Computed values

Task: estimate the HISS result for the point defect Tc_Al in aluminum nitride (AlN) (total spin moment of 1 μB in the +1 charge state and 0 μB in the 0 charge state).
Answer: mass-weighted structural difference ΔQ = (Σ mi ΔR_i²)^½ between charge states +1 and 0 1.24 amu^½ Å and peak atomic displacement for the +1/0 charge-state pair 0.10 Å

Task: estimate the HISS result for the (Zr_Hf–La_Hf) defect complex in monoclinic hafnium dioxide (total spin moment of 3 μB in the +2 charge state and 2 μB in the +1 charge state).
Answer: mass-weighted structural difference ΔQ = (Σ mi ΔR_i²)^½ between charge states +2 and +1 3.68 amu^½ Å and peak atomic displacement for the +2/+1 charge-state pair 0.16 Å

Q: What does DD-r2SCAN give for the point defect Si_Al in alpha-aluminium oxide in R-3c (net spin moment: 1 μB for charge 0, 0 μB for charge -1, metastable defect configuration for charge -1) (remark: one charge is never the lowest (negative U))?
A: The mass-weighted structural difference ΔQ = (Σ mi ΔR_i²)^½ between charge states 0 and -1 is 1.79 amu^½ Å and the peak atomic displacement for the 0/-1 charge-state pair is 0.18 Å.

Q: What does DD-r2SCAN give for the (V_C–S_C) defect complex in 4H-silicon carbide in P6_3mc (on a hexagonal C lattice site and a quasi-cubic C lattice site, respectively, total spin moment 0 μB in the +2 charge state and 1 μB in the +1 charge state)?
A: The mass-weighted structural difference ΔQ = (Σ mi ΔR_i²)^½ between charge states +2 and +1 is 2.74 amu^½ Å and the peak atomic displacement for the +2/+1 charge-state pair is 0.39 Å.